First-principles data

Ge7C in No. 156, In(Ge) defect (site 5 of 7), 1 out of 28
functional: PBEsol
density of states within about 0.4 eV of the Fermi energy: 0.165 states/eV per atom

BaTaO3 (barium tantalum oxide) in No. 166, La(Ta) defect, -2% equibiaxial strain parallel to (111), La doping level 25%
functional: PBEsol
density of states within about 0.4 eV of the Fermi energy: 0.276 states/eV per atom

Ti2Cr6CN3 in C2
functional: PBE
remark: doubtful: the average over energy may be far from the value at the Fermi level itself, and can even change the other way
density of states within about 0.4 eV of the Fermi energy: 0.958 states/eV per atom

alpha-aluminum
functional: r2SCAN
density of states within about 0.4 eV of the Fermi energy: 0.352 states/eV per atom

rock salt lanthanum monotelluride in No. 225, Cl(Te) defect, 1 out of 16
functional: PBEsol
density of states within about 0.4 eV of the Fermi energy: 0.679 states/eV per atom

C15 CaAl2, Pb(Al) defect, 1 out of 32
functional: r2SCAN
density of states within about 0.4 eV of the Fermi energy: 0.446 states/eV per atom

TiCr3Al2C2 (titanium chromium aluminum carbide) in No. 156
functional: AM05
density of states within about 0.4 eV of the Fermi energy: 0.688 states/eV per atom

TaMoN2 (tantalum molybdenum nitride) in No. 194, O(N) defect, 1 out of 16
functional: PBE
density of states within about 0.4 eV of the Fermi energy: 0.275 states/eV per atom